Calculated properties

a-In-Zn-O (cation ratio In:Zn = 2:1), O atom (bonded to 2 In and 2 Zn; 2.88 Å from the defect) at an O vacancy (charge 0; the missing O was bonded to 3 In; nearest metals In at 1.9 Å, In at 2.0 Å, In at 2.5 Å, Zn at 3.0 Å and Zn at 3.1 Å)
functional: LAK on r²SCAN geometries
remark: such values missed their lab check; a learned potential made the glass
¹⁷O C_Q: 2.78 MHz

hydroxylated bixbyite In2O3(111), OH_br density = 3.4 nm⁻² (br = bridging), reaction (O)2InMe* + H2O → (O)2In(OH)* + CH4 (co-reactant's ligand exchange; following O-H* + InMe3 → O-InMe2* + CH4 and then O-H* + O-InMe2* → (O)2InMe* + CH4; the grafted In is bonded to three O of the surface), slab model with a 1.78 nm² lateral cell
functional: ωB97M-V//r²SCAN+rVV10
remark: r2SCAN+rVV10 missed its lab check on barriers; the barrier may be largely the molecule's release from another site
energy barrier measured from the adsorbed state: 2.05 eV
ETS − E(separated reactants): 1.15 eV
reverse barrier height with respect to the products in their adsorbed state: 1.53 eV

ZrAl3 [No. 139], suspended (101)-oriented film, 2 nm in thickness,, D0_23 structure, 41-layer slab, both surfaces Al-terminated, cut plane 0.49 Å above the next Al layer, T = 300 K, current along [010]
functional: DFT (r2SCAN)
remark: not checked against measurements
ballistic conductance per unit width: 9.37 G₀/nm
area-specific ballistic conductance G_bal/A: 0.364 ×10¹⁵ S/m²
ratio of ballistic conductance per cross-sectional area to that of the bulk: 0.835
relative conductivity σ/σ_bulk (constant-τ approximation, same τ for both): 0.456

hexagonal GeO2, silicon–yttrium complex (Si_Ge–Y_Ge), charge 0, spin 1/2, about C1 symmetry, nucleus: Y with 6 O at 2.04 to 3.06 Å, part of the defect, 2.48 Å from the atom with the most spin
functional: r²SCAN on HSE06 geometries
remark: a lower, rearranged state exists
net unpaired spin inside the atomic Voronoi polyhedron: -0.009 electrons

a-Ga-Zn-O (cation ratio Ga:Zn = 1:2), Ga atom (with a share of the trapped electrons; neighbours O at 1.89, 1.89 and 2.06 Å; nearest metal Zn at 2.52 Å; 1.95 Å from the defect) at an O vacancy (charge 0; the missing O was bonded to 2 Ga and 1 Zn; nearest metals Zn at 1.5 Å, Ga at 1.9 Å, Ga at 2.4 Å, Zn at 3.2 Å and Zn at 3.4 Å)
functional: LAK ΔSCF on r²SCAN geometries
remark: not checked against measurements; a learned potential made the glass
Ga 2p BE shift vs. mean Ga BE of the defect-free film: -0.47 eV

hexagonal MoSi2(10-11), Si termination, with P in a subsurface interstitial site, 1.4 P atoms/nm², lowest-energy site within 2.15 Å below the surface
functional: rev-vdW-DF2
remark: this method missed its lab check on pure metals; a host atom moved far off its site; metastable, as a structure with a displaced host atom lies over 1 eV lower
ΔE_abs for PH3(g) → P(abs) + 3/2 H2(g) (negative if exothermic): 2.38 eV
relative energy vs. surface P: 3.76 eV

interstitial O at the asymmetric 52.2° grain boundary (3 -4 0)/(2 -11 10) (Σ75) in CsCl-type NiAl, site ranked 128 of 141 from the most stable by a learned potential, 0.81 solute atoms per nm²
functional: DFT-PBEsol
remark: not checked against measurements; counted from an added atom in the bulk, though it's lower there on a host's site; may depend on the cell's size
segregation energy from an interstitial site in bulk NiAl (negative if bound): -0.11 eV

N diffusion along the Σ5 (310)[001] symmetric tilt grain boundary in bcc W
functional: DFT (r2SCAN)
remark: this method missed its lab check
segregation energy from the energetically most favorable site in bulk tungsten (negative if exothermic): -2.39 eV

hydroxylated β-Ga2O3(010) surface (5.8 terminal OH nm⁻², 5.8 bridging OH nm⁻²), reaction O-H* + GaI3 → O-GaI2* + HI (first ligand exchange), slab model with a 1.37 nm² lateral cell
functional: r²SCAN+rVV10
transition-state interatomic distance of the H–I bond made in the reaction: 1.74 Å
transition-state interatomic distance of the Ga–O bond made in the reaction: 2.06 Å
transition-state interatomic distance of the O–H bond broken in the reaction: 1.68 Å
transition-state interatomic distance of the Ga–I bond broken in the reaction: 3.15 Å
lower bound on ν_imag at the transition state: 176 cm-1

4H-SiC, substitutional platinum impurity at the silicon site (Pt_Si), 4H polytype, charge -2, spin 1, on the hexagonal site of Si, about C3v symmetry, nucleus: Pt with 4 C at 2.09 to 2.13 Å, part of the defect and with the most spin
functional: DD-PBE0 on HSE06 geometries
remark: transition-metal guests' couplings missed their lab check; the ground state is unsure; the orbital term is left out, and may be large
anisotropic ¹⁹⁵Pt hyperfine coupling constant b (A∥ = a + 2b): -154 MHz

gas-phase ligand exchange Cu(P(CH3)3)(acac) + Zn(C2H5)2 → Cu(P(CH3)3)(C2H5) + Zn(C2H5)(acac), acac: acetylacetonate
functional: ωB97X-D3(BJ)
ΔS‡ (298 K, 1 bar, singlet path, vs. separated reactants): -211.0 J/(mol K)
ΔE_ZPE (singlet TS minus separated reactants): 0.8 kJ/mol

transition state for diffusion of F into the Si-terminated C49-TiSi2(021) surface, axes a < c < b, 1.2 F atoms/nm², between its most stable site on the surface and that up to 2.37 Å deep
functional: rev-vdW-DF2
remark: the real surface would probably be partly covered by its own adatoms
largest shift in a host atom's position: 1.80 Å
host strain energy E_strain: 1.96 eV

Zn_4/h-BN monolayer, lowest-energy structure found, unreacted with the surface
functional: DFT-PBEsol
remark: the same calculation in r2SCAN+rVV10 missed its lab check
Eb = [n E_adatom/slab − E_cluster/slab − (n − 1) E_slab]/n: 0.37 eV
binding energy of one atom to the rest of the adsorbed cluster, relative to an isolated adatom (positive if bound): 0.90 eV
excess energy per atom relative to the bulk metal: 1.16 eV
per-atom atomisation energy of the adsorbed cluster into gas-phase atoms, leaving the clean slab: 0.42 eV
dissociation energy into adsorbed 2-atom and 2-atom clusters: 1.23 eV

Mo3Al8 [No. 12], one excess Mo atom, on the Al sublattice, displacing the host Al, monoclinic cell with β = 101°
functional: RPBE + dilute-defect thermodynamics
remark: not checked against measurements
effective defect formation energy in the stoichiometric compound at low temperature: 5.16 eV

Hacac* → acac* + H* on the Al/Ru-terminated RuAl(110) surface, Hacac: acetylacetone (enol), acac: acetylacetonate
functional: optB88-vdW//rev-vdW-DF2
remark: the same calculation in rev-vdW-DF2 missed its lab check
activation energy from the adsorbed reactant: 0.40 eV
TS energy vs. gas-phase reactant: -1.36 eV

clean (110) surface of molybdenum, one impact of a neutral 25 eV Cl atom, normal incidence, aimed 0.1 Å from the topmost Mo atom, impact parameters 0.10 Å to top-layer Mo and 1.47 Å to Mo lying 2.1 Å below the top, slab temperature 0 K, depth measured from the topmost host atom (negative above it)
functional: r²SCAN molecular dynamics
remark: one trajectory, not a mean
increase in potential energy at t = 38.1 fs: 4.04 eV
increase in potential energy at t = 79.6 fs: 13.02 eV
increase in potential energy at t = 376.3 fs: 8.52 eV